Simulation summary

DFT (r2SCAN) run on Ti2AlC MAX phase, -2% [0001] uniaxial strain finished: lattice constant a = 3.065 Å, lattice parameter c = 13.44 Å, crystal density = 4.091 g/cc, average nearest-neighbor distance = 2.287 Å, shortest Al–neighbor distance in the first coordination shell = 2.845 Å, largest Al–ligand distance in the first coordination shell = 3.065 Å; vs experimental value: unstrained Ti2AlC (211 MAX phase, P63/mmc): density = 4.1 g/cm³; unstrained Ti2AlC (P63/mmc): a = 3.058, c = 13.649 Å (polycrystal)